First-principles data

1. NiMo3Te4 [P1]: r²SCAN+rVV10 crystal density 7.80 g/cm3, formation energy ΔE_cp relative to the most competing phases 14 meV per atom, cohesive energy 4.36 eV/atom, D(E_F) 0.19 per eV per atom
2. Fe9Pd9Pt8 [P4/m]: r²SCAN crystal density 13.54 g/cm3, formation energy ΔE_cp relative to the most competing phases 16 meV per atom, cohesive energy 5.02 eV/atom, D(E_F) 0.53 per eV per atom